First-principles data

formula  theory  remark  shortest Ir-Ir bond length at the adsorbate/surface interface [Å]  shortest C–Ir bond length between adsorbate and surface [Å]  shortest O–Ir bond length between adsorbate and surface [Å]  maximum C-C bond length within the adsorbate [Å]  intra-adsorbate Ir–C bond length [Å]  intra-adsorbate Ir–O bond length [Å]
IrOCp adsorbed on Ir(211)  rev-vdW-DF2  some starts fell apart, so it may be short-lived  2.56  2.21  2.03  1.49  2.12  1.89